## schafarzikite-type CoAs2O4
r2SCAN+U, quasi-harmonic to first order results
mean linear thermal expansion at 300 K by r2SCAN+U: 9.9 10⁻⁶/K
mean linear thermal expansion from 300 to 1000 K by r2SCAN+U: 11.5 10⁻⁶/K
mean Grüneisen parameter at 300 K by r2SCAN+U: 0.82
thermal pressure coefficient at 300 K by r2SCAN+U: 1.86 MPa/K

## cubic Ni7Ga in Fm-3m, no. 225, (1 1 0) face
r2SCAN results
surface energy: 2.3 J/m2

## orthorhombic Dy3GaO6 in Cmc21, no. 36, (1 1 0) face
r2SCAN results
surface energy: 1.1 J/m2

## trigonal LiTlBaMgMoO4(PO4)2 in P-3, no. 147
r2SCAN+rVV10 results
volume: 13 Å³/atom